formula & symmetry & case & experimental value & method & remark & result \\
\hline
Ag2HgGeTe4 & I-42m & (100) surface, 9.5 Å film & - & PET-OMAD-S+D3(BJ) (machine-learned potential) & - & γ$_{surf}$ 0.66 J m-2 \\
Cu2 Ni1 Sc3 & Cmmm & - & - & hybrid DFT (HSE06) & - & calculated E$_g$ 0.00 eV \\
Ca6MgGa & I4/mmm & neutral Ca interstitial, 32-atom cell, from the pure elements & - & DFT (PBEsol) & doubtful: a label or description may not fit the structure that was computed & formation energy 1.10 eV \\
Ti4Ni7Ge6 & Im-3m & Co substituting for Ni (6-fold site), 1 in 14 & - & DFT (r2SCAN) & - & ΔE$_{sub}$ 0.01 eV \\
S3 Zr2 & R$\bar{3}$ & Hf$_\text{Zr}$ defect (site 2 of 3), 1 in 16 & - & DFT (LDA) & - & electronic DOS in a window of about ±0.4 eV centered on the Fermi energy 0.460 states/eV per atom \\
Co3 Fe5(100) surface & I4/mmm & 9.9 Å film & - & DFT (r2SCAN) & - & net magnetization 2.46 Bohr magnetons per atom \\
Au1 Ba1 S3 Sc1(010) surface & P2$_1$/m & 9.8 Å film & - & HISS & - & electron affinity (EA) 3.40 eV \\
Ag1 Pd1 Zn2(110) surface & Fm$\bar{3}$m & 6.5 Å film & - & hybrid DFT (HSE06) & - & calculated E$_g$ 0.00 eV \\
Co3 Fe1 Y2(10$\bar{1}$0) surface & P6$_3$/mmc & 4.4 Å film & - & DFT (PBEsol) & - & net magnetization 1.00 Bohr magnetons per atom \\
Ti2MoC2Si & P3m1 & Ge substituting for Si (6-fold site), 1 in 8 & - & mBEEF & - & electronic DOS in a window of about ±0.4 eV centered on the Fermi energy 0.393 states/eV per atom \\
Ba1 Ga2 Ir1 Pt1(100) surface & P4/nmm & 6.6 Å film & - & DFT (PBEsol) & - & γ$_{surf}$ 1.08 J m-2 \\
Ba1 Cl6 In1 Li1(11$\bar{2}$0) surface & P312 & 13.1 Å film & - & DFT (PBEsol) & - & electron affinity (EA) 4.22 eV \\
Ru7 Si6 Zr4 & Im$\bar{3}$m & Si$_\text{Ru}^{0}$ defect (12-fold site), 34-atom cell & - & DFT (r2SCAN) & - & electronic DOS in a window of about ±0.4 eV centered on the Fermi energy 0.469 states/eV per atom \\
L10 AuCu & P4/mmm & Sn substituting for Au, 1 in 16 & - & DFT (r2SCAN) & doubtful: two programs disagree under PBEsol & ΔE$_{sub}$ 0.38 eV \\
Ge1 S2 Sc4 & P2$_1$/m & Pb$_\text{Ge}$ defect, 1 in 4 & - & DFT (r2SCAN) & - & electronic DOS in a window of about ±0.4 eV centered on the Fermi energy 0.608 states/eV per atom \\
Ti4P3 & I-43d & neutral Ti vacancy, 28-atom cell, P-rich & - & SevenNet-0 (machine-learned potential) & - & formation energy -0.11 eV \\
RbGeSbBr6 & P312 & (11-20) surface, 7.2 Å film & - & DFT (PBEsol) & - & electron affinity (EA) 3.57 eV \\
Ac1 Cu1 F6(11$\bar{2}$0) surface & R$\bar{3}$m & 7.1 Å film & - & vdW-DF2 & doubtful: it includes the strain energy of another functional's geometry & γ$_{surf}$ 0.42 J m-2 \\
Al4 In1 P5 & I$\bar{4}$ & - & - & DFT (r2SCAN) & - & atomic volume 21.5 Å³ per atom \\
cadmium silicon diphosphide chalcopyrite & - & N$_\text{P}$ defect, 1 in 16 & undoped CdSiP2 (chalcopyrite, I-42d): band gap 2.2 eV (0 K) & hybrid DFT (HSE06) & - & calculated largest E$_g$ near the Fermi energy 1.797 eV; calculated ε(lowest unoccupied) − ε(highest occupied) 1.797 eV \\
Hg3SSeTe & Imm2 & As substituting for S, 1 in 5 & - & r2SCAN+D3(BJ)-ATM & doubtful & net μ$_{spin}$ per cell 0.500 Bohr magnetons; maximum spin magnetic moment on a single atom 0.098 Bohr magnetons \\
Co7 Cu1 Ta3 Ti1 & P3m1 & Co$_\text{Ta}^{0}$ defect (next to 12 Co, 3 Ta and 1 Ti), 36-atom cell, from the pure elements & - & PET-OMat-S (machine-learned potential) & - & formation energy 0.46 eV \\
Al3 Cd1 Pd12 & Im$\bar{3}$m & - & - & PET-OMat-S (machine-learned potential) & - & highest Γ-point phonon frequency of the simulation cell 217.9 cm-1 \\
Ag1 Cu1 Sr1(11$\bar{2}$0) surface & P$\bar{6}$m2 & 13.4 Å film & - & DFT (LDA) & - & electron work function 3.00 eV \\
Sr2NH & Fd-3m & - & - & DSH & - & calculated E$_g$ 3.01 eV \\
Ge1 Mg1 Rh4 Zn2 & P4/mmm & - & - & DFT (r2SCAN) & - & electronic DOS in a window of about ±0.4 eV centered on the Fermi energy 0.312 states/eV per atom \\
Al1 Ir1 Mn1 Nb1(110) surface & F$\bar{4}$3m & 4.3 Å film & - & DFT (r2SCAN) & doubtful & γ$_{surf}$ 1.88 J m-2 \\
Ti2AlO5 & Cmcm & - & - & hybrid DFT (HSE06) & - & electronic DOS in a window of about ±0.4 eV centered on the Fermi energy 0.157 states/eV per atom \\
Au2 Cu1 Pd2 & C2/m & - & - & PET-OMAD-S (machine-learned potential) & - & atomic volume 14.9 Å³ per atom \\
Ge1 Ir4 La2 Si3 & P$\bar{4}$m2 & V$_\text{La}^{0}$ defect, 30-atom cell & - & DFT (r2SCAN) & - & electronic DOS in a window of about ±0.4 eV centered on the Fermi energy 0.486 states/eV per atom \\
CoSb2-type iridium dinitride & - & Cr$_\text{Ir}$ defect, 1 in 16 & - & DFT (r2SCAN) & doubtful: the moment doesn't fit the electron count, so bands are partly filled on this k-mesh & net μ$_{spin}$ per cell 2.705 Bohr magnetons; maximum spin magnetic moment on a single atom 2.304 Bohr magnetons \\
copper zinc tin sulphide & P$\bar{4}$2m & - & - & DFT (PBEsol) & - & electronic DOS in a window of about ±0.4 eV centered on the Fermi energy 0.132 states/eV per atom \\